Calculated properties

compound	space group	system	theory	elastic strain energy [meV atom⁻¹]	average of the two in-plane principal stresses (tension taken as positive) [GPa]
rhombohedral Ge3Si2	R-3m	+3% biaxial strain in the (0001) plane	GGA-PBEsol	21.34	4.959